Computed values

Formula & Case & Theory & Result \\
\hline
Ca and Ti co-doped wurtzite GaN (8.33% and 8.33% of cation sites, respectively) & (0001) growth plane, -2% biaxial strain, disorder represented by a single quasi-random Ga$_{40}$Ca$_{4}$Ti$_{4}$N$_{48}$ supercell & r²SCAN+rVV10 & effective CN of N 3.8; average bond length l$_{av}$ of N 1.937 angstrom \\
Mg-Ti co-doped h-BN-like GaN (16.7% Mg, 16.7% Ti of cation sites), constrained to be planar & stress-free, Ga$_{32}$Mg$_{8}$Ti$_{8}$N$_{48}$ SQS supercell, one configuration & r²SCAN+rVV10 & effective CN of N 4.1; average bond length l$_{av}$ of N 1.993 angstrom \\
Ti-substituted Al$_{0.75}$Sc$_{0.25}$N in the rocksalt structure (cation-site occupancy: 18.8% Ti, 6.25% compensating vacancies) & stress-free, Al$_{24}$Sc$_{12}$Ti$_{9}$N$_{48}$ SQS supercell, one configuration & r²SCAN+rVV10 & effective CN of N 5.3; average bond length l$_{av}$ of N 2.078 angstrom \\
zinc blende GaN with Zn on 8.33% of the cation sites and Si on 8.33% of the cation sites & stress-free, one quasi-random Ga40Zn4Si4N48 cell & r²SCAN+rVV10 & effective CN of N 3.9; average bond length l$_{av}$ of N 1.923 angstrom \\
rock salt Ga0.75Sc0.25N with Lu on 4.17% of the cation sites & stress-free, one quasi-random Ga34Sc12Lu2N48 cell & r²SCAN+rVV10 & effective CN of N 5.9; average bond length l$_{av}$ of N 2.151 angstrom \\
zinc blende Ga0.75Sc0.25N with Al on 16.7% of the cation sites & stress-free, one quasi-random Ga28Sc12Al8N48 cell & r²SCAN+rVV10 & effective CN of N 3.9; average bond length l$_{av}$ of N 1.968 angstrom \\
zincblende Ga$_{0.75}$Sc$_{0.25}$N with 12.5% Y cation substitution & stress-free, Ga$_{30}$Sc$_{12}$Y$_{6}$N$_{48}$ SQS supercell, one configuration & r²SCAN+rVV10 & effective CN of N 3.8; average bond length l$_{av}$ of N 2.012 angstrom \\
wurtzite AlN with Sr on 12.5% of the cation sites and Si on 12.5% of the cation sites & stress-free, one quasi-random Al36Sr6Si6N48 cell & r²SCAN+rVV10 & effective CN of N 3.4; average bond length l$_{av}$ of N 1.877 angstrom \\
rs-Al$_{0.67}$Sc$_{0.33}$N doped with 2.08 cation% Ca and 2.08 anion% O & stress-free, Al$_{31}$Sc$_{16}$CaN$_{47}$O SQS supercell, one configuration & r²SCAN+rVV10 & effective CN of N 5.7; average bond length l$_{av}$ of N 2.098 angstrom; effective CN of O 5.0; average bond length l$_{av}$ of O 2.116 angstrom \\
In-substituted Al$_{0.67}$Sc$_{0.33}$N in the layered hexagonal phase, kept flat, with In at 8.33% cation-site occupancy & stress-free, Al$_{28}$Sc$_{16}$In$_{4}$N$_{48}$ SQS supercell, one configuration & r²SCAN+rVV10 & effective CN of N 4.5; average bond length l$_{av}$ of N 2.033 angstrom \\
wurtzite Al0.83Sc0.17N with In on 2.08% of the cation sites & stress-free, one quasi-random Al39Sc8InN48 cell & r²SCAN+rVV10 & effective CN of N 3.9; average bond length l$_{av}$ of N 1.919 angstrom \\
zinc blende Al0.67Sc0.33N with Ga on 50% of the cation sites & stress-free, one quasi-random Ga24Sc16Al8N48 cell & r²SCAN+rVV10 & effective CN of N 3.9; average bond length l$_{av}$ of N 1.981 angstrom \\